First-principles data

1. L21 Ru<sub>2</sub>MnGa: r²SCAN ΔH<sub>f</sub> -0.33 eV atom⁻¹
2. rock-salt CaO (Fm-3m): B3LYP ΔH<sub>f</sub> -3.24 eV atom⁻¹ [experimental value: formation enthalpy = -635.09 kJ/mol]